Calculated properties

process e⁻ + SiH(OH)3 → SiH(OH)2⁻ + OH (DEA, gas phase) | CCSD(T)//ωB97X-D3(BJ) (remark: not checked against measurements) | thermochemical threshold energy at 0 K: 4.70 eV
β-Ga2O3 (C2/m), N on O's site next to a vacancy of O, in the lowest form on its migration path | DFT (PBEsol) (remark: a rival form or path lies close; not checked against measurements) | relaxation volume (charge -1, Fermi level at the valence band top): 0.9 Å³ | relaxation volume (charge -1, Fermi level at the conduction band bottom): -6.4 Å³
HfZrO4 (P-1, no. 2), Er substituting for Hf (Er_Hf), atomically ordered alloy | DD-RSH-CAM | distance from the Er atom to its nearest neighbour, O (charge +1): 2.17 Å | displacement of the Er atom from the lattice site (charge +1): 0.18 Å | distance from the Er atom to its nearest neighbour, O (charge -1): 2.18 Å | displacement of the Er atom from the lattice site (charge -1): 0.04 Å
Lu-doped wurtzite GaN with Lu on 16.7% of cation sites, (0001) film, -2% epitaxial strain, one Ga40Lu8N48 SQS supercell | DFT-LDA (remark: not checked against measurements) | electromechanical coupling kt²: 1.9 %
a-InGaZnO (In:Ga:Zn = 1:1:2), O atom (bonded to 2 In and 2 Zn; 3.76 Å from the defect) at an O vacancy holding two H (charge +2; as one H on metal and a hydroxyl; the missing O was bonded to 1 In, 1 Ga and 2 Zn; nearest metals In at 2.0 Å, Zn at 2.2 Å, Zn at 2.4 Å, Ga at 2.6 Å and Zn at 3.5 Å) | LAK on r²SCAN geometries (remark: such values missed their lab check; a learned potential made the glass; includes a lasting rearrangement of the glass) | quadrupole coupling C_Q of ¹⁷O: 1.80 MHz
zincblende GaAs (F-43m, no. 216), B–H defect pair (B_Ga–H_i), charge-state-specific ground-state geometry | r2SCAN meta-GGA | relaxation volume (charge -1, Fermi level at the valence band top): -12.2 Å³ | relaxation volume (charge -1, Fermi level at the conduction band bottom): -30.0 Å³ | slope of the formation energy with tensile biaxial strain in the (001) plane (charge -1, Fermi level at the valence band top): 63 meV/% | slope of the formation energy with tensile strain under uniaxial stress along [110] (charge -1, Fermi level at the valence band top, minimum over orientations): -1 meV/% | slope of the formation energy with tensile strain under uniaxial stress along [110] (charge -1, Fermi level at the valence band top, maximum over orientations): 64 meV/%
an interstitial O2 molecule in amorphous In-Zn oxide (In:Zn = 1:3), charge -2, as a peroxide ion, with O bonded to Zn at 1.97 Å, Zn at 2.08 Å, and O bonded to Zn at 1.92 Å, Zn at 2.25 Å, Zn at 2.41 Å, Zn at 2.43 Å | r2SCAN meta-GGA (remark: a learned potential made the glass; in a larger cell the conduction band may take its electrons) | O-O bond length: 1.483 Å | highest harmonic wavenumber of the defect's atoms, with the host held: 841 cm-1 | mean Bader charge of that O: -0.71 e
gaseous PdOBr, name: bromooxopalladium | CCSD(T)//ωB97X-D3(BJ) (remark: not checked against measurements) | vertical ionization energy: 10.11 eV | vertical electron affinity: 3.39 eV | adiabatic electron affinity: 3.46 eV | anion vertical detachment energy: 3.53 eV
Y–Pt pair (neutral atoms, isolated), most stable electronic state found | scalar-relativistic r²SCAN | energy of the next electron configuration found above the lowest (0.35 Å apart): 0.66 eV | energy of the next electron configuration found above the lowest (0.4 Å apart): 0.31 eV | energy of the next electron configuration found above the lowest (0.45 Å apart): 0.22 eV | energy of the next electron configuration found above the lowest (0.5 Å apart): 0.27 eV | energy of the next electron configuration found above the lowest (0.6 Å apart): 0.88 eV | energy of the next electron configuration found above the lowest (0.7 Å apart): 0.92 eV
gas-phase reaction LaCl2(NHtBu) → LaCl2 + NHtBu | PBE0-D3(BJ) | La-N distance to the leaving ligand in the reactant: 2.206 Å | total Wiberg-Mayer bond order to the leaving ligand: 1.16 | relaxed force constant of the bond that breaks: 211 N/m | Bader charge on the leaving ligand in the reactant: -0.59 e | electronic dissociation energy to unrelaxed fragments: 399 kJ/mol
wurtzite AlN with Lu on 8.33% of the cation sites, (0001) film at 0% biaxial strain, one quasi-random Al44Lu4N48 cell, lowest unconstrained path found for polarization reversal in 48 formula units | r2SCAN meta-GGA (remark: not checked against measurements) | switching barrier: 75.0 meV per formula unit
In-doped tetragonal (P42/nmc) ZrO2 with In on 6.25% of cation sites and compensating vacancies on 1.56% of O sites, lattice-matched to the polar phase's (111) plane under -2% biaxial strain, own minimum-energy orientation, cation disorder from a single Zr30In2O63 SQS | r2SCAN meta-GGA (remark: not checked against measurements; the tetragonal cell is distorted, and is tetragonal only on average) | shortest edge of the pseudocubic cell: 5.097 Å | middle edge of the pseudocubic cell: 5.103 Å | longest edge of the pseudocubic cell: 5.243 Å
amorphous-phase Si2N2O, reaction Si-O + HF → Si-F + H-O of one molecule with one Si-O bond, a single typical 1.64 Å bond between the attacked Si (bound to 1 O, 3 N) and the leaving O (bound to 2 Si, bond angle 114°) | PBE0-D3(BJ) on r²SCAN+rVV10 geometries (remark: the same calculation in r2SCAN+rVV10 missed its lab check on reaction energies; a learned potential made the glass; the attacked bond doesn't fully break) | reaction energy (from the free gas and the empty glass, negative if favourable): 1.33 eV
a 3-atom Mo cluster on bare β-Mo2N(001), lowest form found, unreacted with the surface | r²SCAN+rVV10 (remark: this method missed its lab check; rests on an intact structure that is metastable against reacting with the surface; the program warned about an electronic state; the slab's magnetism may be an artefact) | energy to detach one atom as an isolated adatom: 1.12 eV
HfOF⁺ formation from gas-phase HfOF2 (e⁻ + HfOF2 → HfOF⁺ + F + 2e⁻) | r²SCAN-D4//ωB97X-D3(BJ) (remark: not checked against measurements) | thermochemical threshold energy at 0 K: 14.14 eV
clean ruthenium (0001) surface, reaction RuO4 → RuO3* + O* at a full inhibitor layer of pyridine (bound by pyridine → pyridine*; 2.5 per nm²), at a gas pressure of 10 Pa, in a 1.57 nm² simulation cell | transition-state theory on r²SCAN+rVV10 (remark: not checked against measurements; an unconfirmed saddle; other bonds change too; with estimated vibrations) | log10 of the net rate per site in s⁻¹, ignoring competing reactions (150 °C): 4.3 | log10 of the net rate per site in s⁻¹, ignoring competing reactions (250 °C): 4.2 | log10 of the net rate per site in s⁻¹, ignoring competing reactions (350 °C): 4.1
bare Pt(111), (benzene)(1,3-cyclohexadiene)ruthenium adsorbed, 1.07 nm² cell | transition-state theory on rev-vdW-DF2//r²SCAN+rVV10 (remark: this method missed its lab check on desorption; a lower, reacted state exists; its electronic state is in doubt) | Arrhenius activation energy of molecular desorption (250 °C): 1.34 eV | log10 of the rate constant of molecular desorption in s⁻¹ (150 °C): 2.7 | log10 of the rate constant of molecular desorption in s⁻¹ (250 °C): 5.8 | log10 of the rate constant of molecular desorption in s⁻¹ (350 °C): 7.9 | log10 of the rate constant of molecular desorption in s⁻¹ (450 °C): 9.3
Cl⁻ formation from gas-phase HfFCl3⁻ by neutral loss of HfFCl2 | ωB97M-V//ωB97X-D3(BJ) (remark: not checked against measurements) | dissociation energy at 0 K: 2.68 eV
layered hexagonal (held flat) Al0.67Sc0.33N with Ge on 6.25% of the cation sites and compensating vacancies on 2.08% of the cation sites, stress-free, one quasi-random Al28Sc16Ge3N48 cell | r²SCAN+rVV10 (remark: not checked against measurements) | lattice constant a: 3.436 Å | lattice constant c: 4.296 Å
wurtzite ZnO, Cr substituting for Zn (Cr_Zn), charge +2, spin 1, about C3v symmetry, nucleus: Zn with 4 O at 1.93 to 2.13 Å, 3.27 Å from the atom with the most spin, mean of 3 alike | DD-PBE0 on HSE06 geometries | quadrupole coupling eQVzz/h of ⁶⁷Zn: 27.6 MHz | net spin on the atom (in its Voronoi cell): 0.003 electrons
zincblende GeSi, Fe in an interstitial position (Fe_i) | DD-RSH-CAM (remark: a lower state may be missing; a less sure level; may be too deep; less sure for a partly filled d or f shell; this method missed its lab check) | transition level above valence band (+1/0): 0.95 eV | transition level below conduction band (+1/0): 0.06 eV
gas-phase dissociative ionization e⁻ + GeH2MeCl → GeH2Cl + CH3⁺ + 2 e⁻ | PBE0-D3(BJ)//ωB97X-D3(BJ) (remark: not checked against measurements) | thermochemical threshold energy at 0 K: 13.29 eV
antiparallel bilayer of WS2 in AbA BaB stacking, site letters run upward through the stack, cations lowercase and anions uppercase | rev-vdW-DF2 (remark: not checked against measurements) | interlayer shear mode of rigid layers: 18.0 cm-1 | interlayer breathing mode of rigid layers: 31.3 cm-1
V_N near the interfaces of Si3N4 on polar-terminated Al0.25Ga0.75N, 1.2 Å into the amorphous Si3N4 from interface 1, the metal face, (0001), of Al0.25Ga0.75N against Si3N4, at a site bonded to 1 Ga + 2 Si | r2SCAN meta-GGA (remark: one site in one model; one charge is only metastable; the glass itself may hold the carrier; the same calculation in HSE06 missed its lab check) | transition level above valence band of Al0.25Ga0.75N (+3/+2): 0.69 eV | transition level above valence band of Al0.25Ga0.75N (+3/+1): 0.42 eV | transition level above valence band of Al0.25Ga0.75N (+2/+1): 0.15 eV
gas-phase reaction e + AlFCl → AlF + Cl⁺ + 2e | CCSD(T)//ωB97X-D3(BJ) (remark: not checked against measurements) | thermochemical threshold energy at 0 K: 15.75 eV
reaction Ir(cod)(Cp)* → Ir(cyclo[CCHCHCHCH])(cod)* + H* on Ir(211), cod: 1,5-cyclooctadiene | rev-vdW-DF2 | C-H distance in the transition state (breaking bond): 1.39 Å | magnitude of the transition state's imaginary frequency (rigid slab): 350 cm-1 | net Bader charge on the adsorbate in the transition state: 0.08 e | zero-point correction to the forward barrier: -0.14 eV
interstitial O at the asymmetric 40.5° grain boundary (5 -14 3)/(-5 -13 6) (Σ23) in bcc Mo, site ranked 63 of 86 from the most stable by a learned potential, 0.66 solute atoms per nm² | r²SCAN + Landauer transport (remark: this method missed its lab check on pure metals' clean boundaries; it moved off that site as it relaxed) | specific resistance added to the clean boundary's: 0.085 fΩ m² | specific resistance: 1.01 fΩ m² | mean electron reflection probability (incident from the (5 -14 3) grain): 55.6 % | mean electron reflection probability (incident from the (-5 -13 6) grain): 54.9 % | Landauer conductance per area: 0.5455 ×10¹⁵ S/m²
CoAl (Pm-3m), O trapped at a vacancy of Co, O next to 1 Co and 4 Al | r2SCAN meta-GGA (remark: run without spin, though r2SCAN would give the crystal moments) | vibrational energy ħω of O in the fixed host (lowest of three modes): 47 meV | vibrational energy ħω of O in the fixed host (middle of three modes): 47 meV | vibrational energy ħω of O in the fixed host (highest of three modes): 60 meV
WF6 + (CH3)2NNH2 → W(CH3N(CH3)NH)F5 + HF (protonolysis, gas phase) | r²SCAN-D4//ωB97X-D3(BJ) (remark: the same calculation in ωB97M-V missed its lab check on activation energies) | activation enthalpy at 298 K (from separated reactants, singlet path): 52.0 kJ/mol
amorphous Si3N4 with 4.3 NH2 and 4.3 NH per nm², phenol adsorbed, 1.16 nm² cell | transition-state theory on HSE06-D3(BJ)//r²SCAN+rVV10 (remark: not checked against measurements; one patch of a glass that a learned potential made; the slab has a lower form) | Arrhenius activation energy of molecular desorption (250 °C): 1.09 eV | log10 of the rate constant of molecular desorption in s⁻¹ (150 °C): 4.8 | log10 of the rate constant of molecular desorption in s⁻¹ (250 °C): 7.3 | log10 of the rate constant of molecular desorption in s⁻¹ (350 °C): 8.9 | log10 of the rate constant of molecular desorption in s⁻¹ (450 °C): 10.1
the gas-phase ion-pair formation e⁻ + GeMeCl3 → GeMeCl2⁺ + Cl⁻ + e⁻ | CCSD(T)//ωB97X-D3(BJ) (remark: not checked against measurements) | thermochemical threshold energy at 0 K: 8.19 eV
gas-phase dissociative ionization e⁻ + ZnMeF → ZnMe + F⁺ + 2 e⁻ | ωB97M-V//ωB97X-D3(BJ) (remark: not checked against measurements) | thermochemical threshold energy at 0 K: 22.96 eV